## tetragonal Hf4VN4(110) surface (I4/m), d_slab = 4.9 Å
r²SCAN results
average nearest-neighbor distance: 2.050 angstrom
distance between the top and bottom atomic planes of the slab: 3.659 angstrom
minimum distance between any two atoms: 2.037 angstrom

## orthorhombic B2NP (Pmc21)
r²SCAN results
volume: 9 Å3/atom

## monoclinic Ta4CN (C2/m), neutral N self-interstitial, 36-atom supercell, referenced to the pure elements
SG4 results
remark: doubtful: it includes the strain energy of another functional's geometry
formation energy E_f: -1.3 eV

## trigonal Hf4CN3 (P-3m1)
r²SCAN+SOC results
remark: doubtful: it includes the strain energy of another functional's geometry
heat of formation: -1.6 eV per atom

## orthorhombic CaRhZn(110) surface (Pnma), d_slab = 11.1 Å
r²SCAN results
surface energy: 1.3 J/m²

## orthorhombic Ta4NbV3C8 (Pmm2), neutral Ta vacancy (site 2 of 3), 32 atoms per supercell
HSE06 results
D(E) averaged from about 0.4 eV below to about 0.4 eV above EF: 0.249 states/eV per atom

## monoclinic ordered TaMoS1.5Se2.5 (Cm)
r²SCAN+D3(BJ) results
unit-cell parameter a: 26.02 angstrom
cell parameter along the b axis: 3.329 angstrom
lattice constant c: 5.779 angstrom
crystallographic density Dx: 7.099 g cm⁻³
average nearest-neighbor distance: 2.481 angstrom
lattice angle β of the conventional cell: 102.5 deg

## tetragonal NiZnAs (P4/nmm)
LDA results
volume: 14 Å3/atom

## tetragonal CaAuZn2Ge (I4mm), neutral Zn vacancy, 25-atom supercell, referenced to the pure elements
rev-vdW-DF2 results
remark: doubtful: it includes the strain energy of another functional's geometry
formation energy E_f: 1.1 eV

## monoclinic SnPSe3 (P21/c), Te-on-Se substitution (site 2 of 3), substituted fraction x = 1/24
r²SCAN0 results
calculated width of the largest electronic gap close to EF: 3.099 eV
calculated E_gap (HOMO-LUMO): 3.099 eV
experiment: undoped SnPSe3 (P21/c): band gap = 1.73 eV (single crystal)

## tetragonal ordered MgIn0.8Ga0.2 (P4/mmm)
SOGGA results
D(E) averaged from about 0.4 eV below to about 0.4 eV above EF: 0.377 states/eV per atom

## TiTa (Cmmm), (100) surface, 9.3 Å film
EAM (force field) results
surface energy: 1.7 J/m²

## hexagonal VTe2 (P-6m2), Sb-on-Te substitution (site 1 of 4), x_Sb = 12.5%
MGGAC results
D(E) averaged from about 0.4 eV below to about 0.4 eV above EF: 0.478 states/eV per atom
spin polarization around the Fermi energy: 37.10 %
total spin magnetic moment of the cell: 4.806 μ_B
maximum site-projected spin moment: 1.743 μ_B

## tetragonal YAgS2(001) surface (P-421m), d_slab = 4.1 Å
optB86b-vdW results
E_vac − E_VBM: 6.1 eV

## hexagonal InGaO3 (P63/mmc), As substituting for Ga, 1 in 6
HSE06 results
calculated width of the largest electronic gap close to EF: 2.228 eV
calculated E_gap (HOMO-LUMO): 2.228 eV
experiment: undoped InGaO3 (β-Ga2O3 type, C2/m): band gap = 3.3 eV (approximate)

## tetragonal NbCoAl5 (P4/mmm), neutral Nb-on-Co antisite, 28 atoms per supercell
OFR2 results
D(E) averaged from about 0.4 eV below to about 0.4 eV above EF: 0.521 states/eV per atom

## orthorhombic ordered BaCu2As0.5Sb1.5 (C222), Pb-on-Sb substitution (4-fold site), substituted fraction x = 1/9
r²SCAN results
substitution energy E_sub: 0.5 eV

## orthorhombic Nb3N(100) surface (Pnma), d_slab = 8.2 Å
HSE06 results
remark: doubtful: it includes the strain energy of another functional's geometry
surface energy: 2.5 J/m²

## orthorhombic Hf3TiIn(001) surface (Cmcm), d_slab = 6.5 Å
r²SCAN+SOC results
remark: doubtful: it includes the strain energy of another functional's geometry
surface energy: 1.8 J/m²

## InSnBi, thin (100)-oriented layer, thickness ~9 Å, Hg replacing the outermost In atoms
HSE06 results
vacuum work function: 4.1 eV

## cubic LiScPdSn (F-43m), neutral Sc-on-Li antisite, 32-atom supercell, referenced to the pure elements
r²SCAN results
formation energy E_f: 1.6 eV

## tetragonal NbRu3Si2 (P4/mmm), neutral Ru-on-Si antisite, 24 atoms per supercell
r²SCAN results
remark: doubtful
D(E) averaged from about 0.4 eV below to about 0.4 eV above EF: 0.573 states/eV per atom

## monoclinic ordered Zn0.5Hg0.5S0.25Te0.75 (Cm)
SOGGA11 results
volume: 32 Å3/atom

## hexagonal Ti4AlCN2 (P63/mmc), Pb-on-Al substitution, x_Pb = 25%
r²SCAN results
D(E) averaged from about 0.4 eV below to about 0.4 eV above EF: 0.395 states/eV per atom

## monoclinic NbMo3S7Se (Cm), neutral Mo vacancy (next to 5 S and 1 Se), 24 atoms per supercell
rVV10 results
remark: doubtful: the cell, or its vacuum, may be too small for this result
D(E) averaged from about 0.4 eV below to about 0.4 eV above EF: 0.468 states/eV per atom

## KBe4As3 (P4/mmm), neutral K vacancy, 32-atom cell
HSE12s results
calculated width of the largest electronic gap close to EF: 1.028 eV
calculated E_gap (HOMO-LUMO): 0.000 eV

## orthorhombic Co3PdNi (Cmcm)
PBEsol results
unit-cell parameter a: 2.535 angstrom
cell parameter along the b axis: 22.32 angstrom
lattice constant c: 4.029 angstrom
crystallographic density Dx: 9.959 g cm⁻³
average nearest-neighbor distance: 2.451 angstrom
mean bond length at the Ni site for 10-fold coordination: 2.496 angstrom

## tetragonal SrCuIn3 (I4mm), La-on-Sr substitution, substituted fraction x = 1/5
PBEsol results
D(E) averaged from about 0.4 eV below to about 0.4 eV above EF: 0.393 states/eV per atom

## tetragonal CaNi4Si2(101) surface (I4/mcm), d_slab = 10.1 Å
PBEsol results
remark: doubtful: the cells may differ in a second way, such as a distortion that only some of them made, so their differences needn't come from the stated change
vacuum work function: 3.7 eV

## Mn2AgAl3 (P4/mmm)
r²SCAN results
magnetic moment per atom: 0.9 μ_B/atom

## HfTaGe (P4/nmm), (001) surface, 22.2 Å film
r²SCAN+SOC results
D(E) averaged from about 0.2 eV below to about 0.2 eV above EF: 0.634 states/eV per atom

## monoclinic Ba3LaO4(010) surface (C2/m), d_slab = 7.5 Å
PBEsol results
surface energy: 0.8 J/m²